Simulation summary

1. Pt3AuB4 (C222): r2SCAN mean bond length at the Au site for 4-fold coordination 2.258 Å
2. La6AgAuO12 (C2/m): r2SCAN (remark: doubtful: two programs disagree under PBEsol) mean bond length at the Au site for 4-fold coordination 2.009 Å
3. Eu2CuAu3Ge4 (C222): PBEsol mean bond length at the Au site for 4-fold coordination 2.586 Å
4. AgAuHgO4 (P-1): r2SCAN mean bond length at the Au site for 4-fold coordination 1.999 Å
5. Ag3AuO6 (P1): HSE06 mean bond length at the Au site for 4-fold coordination 1.985 Å